formula & symmetry & system & measured & theory & remark & result \\
\hline
V5Rh6Ni & Immm & - & - & HSE06 & - & density of electronic states g(E) within roughly 0.4 eV on either side of the Fermi level 0.545 states/eV per atom \\
Nb2Co4Al3 & P-3m1 & - & - & r2SCAN & - & total magnetic moment per atom 0.6 Bohr magnetons per atom \\
1T-molybdenum(IV) selenide & - & - & MoSe2 (P63/mmc): formation enthalpy -234.4 kJ/mol (298 K, fluorine combustion calorimetry) & r2SCAN-L & doubtful: it includes the strain energy of another functional's geometry & formation energy -0.5 eV atom⁻¹ \\
LaY2ScP4 & Cmmm & - & - & r2SCAN & - & mass per unit volume 4.374 g cm⁻³; mean distance to the closest neighbouring atom 2.793 Å \\
RbCd4P2Bi & R-3m & - & - & PET-OMat-S (machine-learned potential) & without LO-TO splitting & ω_max(Γ) 237 1/cm \\
LaGaAsBi & C2221 & 1 GPa & - & PBEsol & - & density of electronic states g(E) within roughly 0.2 eV on either side of the Fermi level 0.091 states/eV per atom \\
zinc tin trioxide & R32 & same cell size and shape as ZnPbO3 & - & PBEsol & - & C33 194.1 GPa; C44 32.92 GPa; ν (Hill average) 0.357; longitudinal sound velocity vl (polycrystalline) 5.022 km s⁻¹; isotropic aggregate VS 2.369 km s⁻¹; Debye temperature (elastic) 343.5 K \\
Ta2CrRu & P4/mmm & - & - & HISS & - & density of electronic states g(E) within roughly 0.2 eV on either side of the Fermi level 0.172 states/eV per atom; mean Fermi velocity ⟨vF⟩ 6.196 10⁵ m/s; modulus of rigidity (Hill average) 141.9 GPa; Hill-averaged Young's modulus 363.6 GPa; C11 551.0 GPa; C12 139.4 GPa \\
ordered AlP0.75Sb0.25 & P-4m2 & same cell size and shape as Al4As3Sb & - & PBEsol & doubtful & electron effective mass 0.25 m_0 \\
ordered In0.75Ga0.25Te0.25Se0.5S0.25 & P2/m & +0.75% shear deformation between [100] and [010] & - & r2SCAN+D3(BJ) & - & E_strain 0.125 meV per atom; shear stress σs 0.186 GPa \\
Sr3MgO4 & Pm-3m & - & - & PBEsol+U & - & ν (Hill average) 0.236; longitudinal sound velocity vl (polycrystalline) 6.312 km s⁻¹; isotropic aggregate VS 3.711 km s⁻¹; Debye temperature (elastic) 492.1 K \\
CsPtF6 & R-3m & - & - & r2SCAN & - & density of electronic states g(E) within roughly 0.2 eV on either side of the Fermi level 1.666 states/eV per atom \\